Simulation summary

At the binary-encounter-Bethe (BEB) theory on G0W0 levels//ωB97X-D3(BJ) level, gaseous EtCHO (name: propanal) (remark: this method missed its lab check) shows a maximum total electron-impact ionization cross section of 9.43 Å². According to rev-vdW-DF2, CH3CHO* on Ni(111) has a nearest-neighbour C_ads–Ni_surf distance of 1.97 Å, a nearest-neighbour O_ads–Ni_surf distance of 1.98 Å, a r_max(C–H), adsorbate-internal bonds of 1.11 Å, an internal C-C bond length of the adsorbate of 1.51 Å and a C–O bond length in the adsorbate of 1.38 Å. According to transition-state theory on ωB97M-V//r2SCAN+rVV10 with a CCSD(T) cluster correction, the etch step (*O)2SiF2 + Cl2(g) → (*O)SiClF2 + *OCl (Cl2 breaking the Si-O back bond; once the site has reacted with 1 HF) on amorphous SiO2 with 4.1 F per nm² (at a site where one Si atom starts bonded to F at 1.56, F at 1.57, O at 1.60, O at 1.60 Å, 1.45 nm² cell) (remark: r2SCAN+rVV10 missed its lab check on barriers; a lower path may exist; one patch of a glass that a learned potential made; one site of one small amorphous model; the surface is metastable, as it has a lower form) has a log10 of the reaction rate per free site (s⁻¹) from the gas at 1 Torr and 25 °C of -58.2, a log10 of the reaction rate per free site (s⁻¹) from the gas at 1 Torr and 250 °C of -32.7, a log10 of the reaction rate per free site (s⁻¹) from the gas at 1 Torr and 600 °C of -19.0, a log10 of the surface reaction rate constant in s⁻¹ at 25 °C, from the adsorbed state of -52.5, a log10 of the surface reaction rate constant in s⁻¹ at 250 °C, from the adsorbed state of -25.3 and a log10 of the surface reaction rate constant in s⁻¹ at 600 °C, from the adsorbed state of -10.8. According to rev-vdW-DF2, NH2NH adsorbed on ethylbenzene-precovered Ru(10-15) (1.8 PhEt/nm²) (1.69 nm² cell, PhEt: ethylbenzene) has a nearest-neighbour N_ads–Ru_surf distance of 2.14 Å, a N–H bond length in the adsorbate of 1.03 Å and an internal N-N bond length of the adsorbate of 1.45 Å.